When an O atom (bonded to 1 In and 2 Ga; 3.15 Å from the defect) at an O vacancy (charge +2; the missing O was bonded to 1 In, 1 Ga and 1 Zn; nearest metals Zn at 2.1 Å, Ga at 2.4 Å, In at 2.5 Å, In at 3.0 Å and Zn at 3.0 Å) in amorphous InGaZnO_x (In/Ga/Zn molar ratio 4/2/3) is calculated with LAK on r2SCAN geometries (remark: such values missed their lab check; a learned potential made the glass; the sign means little, as η is near 1), the ¹⁷O quadrupolar coupling constant C_Q is 3.50 MHz.

We ran r2SCAN+rVV10 on one triplet O2 molecule in amorphous SiO2 (at one cell's bottleneck, in a ring of 9 Si and 9 O atoms, centred 2.25 Å from the nearest atom of the undisturbed glass, closest contact O to O 2.56 Å) (remark: a learned potential made the glass; the search can miss sites where the gas takes an electron or reacts) and found that its site-to-site jump distance across the barrier is 6.2 Å, its greatest start-to-end displacement of an atom of the glass matrix in the activated hop is 0.2 Å, its diffusion barrier of that individual hop from its less stable site, with coarser settings is 0.76 eV and its migration energy Em for that individual jump from its deeper side, computed with coarser settings is 0.86 eV.